Compound, Functional, Remark, Computed band gap of the dielectric [eV]
amorphous P2Si2O9 on 4H-SiC, dielectric-dependent PBE0, a learned potential made the glass, 9.201
Ge2Sm2O7 deposited on GaN, dielectric-dependent PBE0, a learned potential made the glass; 4f levels left out, 5.785
PTaO5 deposited on 1L-WSe2, dielectric-dependent PBE0, a learned potential made the glass; this method failed its lab check, 6.403
amorphous Hf0.9La0.1O1.95 on GaN, dielectric-dependent PBE0, a learned potential made the glass, 6.077
B0.6Al0.4O1.5 deposited on InP, dielectric-dependent PBE0, a learned potential made the glass; this method failed its lab check, 8.820
Si0.2Zr0.8O2 deposited on InP, dielectric-dependent PBE0, a learned potential made the glass; this method failed its lab check, 6.100
amorphous P1O2.14N0.24 on monolayer MoS2, dielectric-dependent PBE0, a learned potential made the glass; this method failed its lab check, 8.677
amorphous Al0.6Si0.4O1.7 on 4H-SiC, dielectric-dependent PBE0, a learned potential made the glass, 8.139
AlErO3 deposited on 1L-MoTe2, dielectric-dependent PBE0, a learned potential made the glass; this method failed its lab check; 4f levels left out, 6.383
Ge0.9Dy0.1O1.95 deposited on 4H-SiC, dielectric-dependent PBE0, a learned potential made the glass; 4f levels left out, 6.223
Y0.9Hf0.1O1.55 deposited on Ge, dielectric-dependent PBE0, a learned potential made the glass; this method failed its lab check, 5.746
AlSmO3 deposited on InAs, dielectric-dependent PBE0, a learned potential made the glass; this method failed its lab check; 4f levels left out, 6.228